## bare Cu(111), reaction SiH2(NEt2)2 → SiH(NEt2)2* + H* (SiH2(NEt2)2 = bis(diethylamino)silane), 1.48 nm² cell
optB88-vdW//r2SCAN+rVV10 results
remark: r2SCAN+rVV10 missed its lab check on barriers
activation energy from the adsorbed state: 0.11 eV
apparent barrier (transition state vs. separated reactants): -1.08 eV

## melt-quenched amorphous InGaZnO4 (quench rate 3 K/ps), In atom (bonded to 5 O; 3.61 Å from the defect) at an O vacancy holding one H (charge -1; as H on metal; the missing O was bonded to 1 In, 1 Ga and 1 Zn; nearest metals In at 1.7 Å, Ga at 1.8 Å, Zn at 2.1 Å, Zn at 2.8 Å and Ga at 3.1 Å)
HSE06 on r2SCAN geometries results
remark: such values missed their lab check, which had only other elements; a learned potential made the glass; metals trap two of the electrons, and in HSE06 such forms are almost never as stable as charge +1
¹¹⁵In quadrupolar coupling constant C_Q: 438 MHz